First-principles data

We ran r2SCAN meta-GGA on Ru₂Ni in C2/m, no. 12 and found that its mean distance d_avg of the 12 nearest atoms from the Ru site is 2.615 angstrom.
When Ru₃Cu₇ in Cm, no. 8 is calculated with DFT (PBEsol), the mean distance d_avg of the 12 nearest atoms from the Ru site is 2.595 angstrom.
We ran DFT (PBEsol) on FeRu2 in P21/m and found that its mean distance d_avg of the 12 nearest atoms from the Ru site is 2.606 angstrom.
We ran r2SCAN meta-GGA on Ru₂MoAl₇Co in Cm, no. 8 and found that its mean distance d_avg of the 12 nearest atoms from the Ru site is 2.719 angstrom.